Computed values

* L12 Pd3Au (Pm-3m): r2SCAN incompressibility 174 GPa
* NaRhBi (P4/nmm): r2SCAN incompressibility 40 GPa
* MgPt₅ (Cmmm): r2SCAN incompressibility 226 GPa
* Ti₅Sb₃ (P6₃/mcm): r2SCAN incompressibility 108 GPa
* marokite (CaMn₂O₄): r2SCAN incompressibility 125 GPa
* Sc8RuV7O32 (C2): r2SCAN incompressibility 162 GPa
* CsGd₂CuS₄ (Cmcm): r2SCAN incompressibility 56 GPa
* Zr₂MoPd (Fm3̄m): r2SCAN incompressibility 159 GPa
* Sr₂₃Hf₄SnO₃₂ (Cmmm): r2SCAN incompressibility 94 GPa
* Zr₁₀ReSb₅ (I422): r2SCAN incompressibility 121 GPa
* Y₄ZnN₃ (P6₃/mmc): r2SCAN incompressibility 110 GPa
* Cu₇Ga₅ (P1̄): r2SCAN incompressibility 127 GPa
* CaNiAs (I4₁md): r2SCAN incompressibility 86 GPa
* CoSn-type iron monostannide: r2SCAN incompressibility 95 GPa
* ScMoB4 (Immm): PBEsol incompressibility 265 GPa
* shandite-type Pd₃Pb₂Se₂: r2SCAN incompressibility 64 GPa